Crystal & Symmetry & Case & Functional & Calculated bandgap [eV] & measured \\
\hline
Ti3In2Al & P4/mmm & on the lattice of Sc3In2Al & r2SCAN+SOC & 0.00 & - \\
rhombohedral KNbO3 & R3m & - & HSE06 hybrid DFT & 3.68 & - \\
RbTaSCl4 & C2 & +2% biaxial strain in the (010) plane, other dimensions held & HSE06 hybrid DFT & 3.50 & - \\
HfLuSbO$_6$ & P312, trigonal & - & vdW-DF2 & 2.51 & - \\
Zn$_3$ScY$_2$ & P4/mmm, tetragonal & - & HSE06 hybrid DFT & 0.00 & - \\
V$_2$Mg$_2$O$_7$ & C2/m, monoclinic & -1.5% biaxial strain in the (100) plane, other dimensions held & AM05 & 2.60 & - \\
Ga$_2$Si$_2$O$_7$ & C2/m, monoclinic & - & HSE06 hybrid DFT & 5.69 & - \\
γ-InSe & - & -1.2% biaxial strain in the (0001) plane & r2SCANh & 1.50 & unstrained InSe (γ, R3m): band gap 1.29 eV \\
Ge$_4$RuP$_4$ & P1, triclinic & +3% biaxial strain in the (001) plane & HSE06 hybrid DFT & 1.78 & - \\
Au$_2$HfMg & Fm-3m, cubic & - & SCAN+rVV10 & 0.00 & - \\
ZnMg$_3$O$_4$ & Cmmm, orthorhombic & -1% biaxial strain in the (001) plane & HSE06 hybrid DFT & 5.39 & - \\
AuInSb & P3m1 & - & HSE06 hybrid DFT & 0.00 & - \\